DFT results

## CaAuAs (space group P63/mmc)
SevenNet-0 (machine-learned potential) results
isotropic shear modulus μ (Hill approximation): 12.62 GPa
E_Hill: 35.27 GPa
elastic stiffness coefficient c11: 105.2 GPa
elastic stiffness coefficient c12: 87.39 GPa
elastic stiffness coefficient c13: 34.66 GPa
elastic stiffness coefficient c33: 54.74 GPa

## Mo3Fe3In2 (space group R-3m, #166)
MACE-MPA-0 (machine-learned potential) results
isotropic shear modulus μ (Hill approximation): 24.18 GPa
E_Hill: 68.85 GPa
elastic stiffness coefficient c11: 211.4 GPa
elastic stiffness coefficient c12: 128.6 GPa
elastic stiffness coefficient c13: 116.7 GPa
elastic stiffness coefficient c33: 211.4 GPa

## GaAlAsSb (space group P3m1, #156)
SevenNet-l3i5 (machine-learned potential) results
isotropic shear modulus μ (Hill approximation): 24.87 GPa
E_Hill: 64.62 GPa
elastic stiffness coefficient c11: 88.14 GPa
elastic stiffness coefficient c12: 38.02 GPa
elastic stiffness coefficient c13: 32.25 GPa
elastic stiffness coefficient c33: 101.4 GPa

## Fe13Mn3 (space group P4/mmm, #123)
MEAM (force field) results
isotropic shear modulus μ (Hill approximation): 82.28 GPa
E_Hill: 211.7 GPa
elastic stiffness coefficient c11: 233.7 GPa
elastic stiffness coefficient c12: 129.7 GPa
elastic stiffness coefficient c13: 132.9 GPa
elastic stiffness coefficient c33: 229.8 GPa

## BaZnNF (space group P4/nmm, #129)
GGA-PBE results
isotropic shear modulus μ (Hill approximation): 23.50 GPa
E_Hill: 63.42 GPa
elastic stiffness coefficient c11: 104.0 GPa
elastic stiffness coefficient c12: 53.83 GPa
elastic stiffness coefficient c13: 44.55 GPa

## ScIn2GaO6 (space group R3, #146)
r²SCAN results
isotropic shear modulus μ (Hill approximation): 80.43 GPa
E_Hill: 211.1 GPa
elastic stiffness coefficient c11: 329.5 GPa
elastic stiffness coefficient c12: 161.4 GPa
elastic stiffness coefficient c13: 118.9 GPa

## In3Ga2AlN6 (space group P3m1, #156)
PET-OMAD-S (machine-learned potential) results
isotropic shear modulus μ (Hill approximation): 68.02 GPa
E_Hill: 177.6 GPa
elastic stiffness coefficient c11: 243.7 GPa
elastic stiffness coefficient c12: 108.3 GPa
elastic stiffness coefficient c13: 91.61 GPa
elastic stiffness coefficient c33: 304.9 GPa

## Na3RbF4 (space group Pm-3m, #221)
PBE+D3 results
isotropic shear modulus μ (Hill approximation): 19.85 GPa
E_Hill: 49.99 GPa
maximum zone-centre vibrational frequency of the computational cell: 398.1 cm^-1
energy per atom referenced to the Cmmm atomic arrangement: 68.43 meV/atom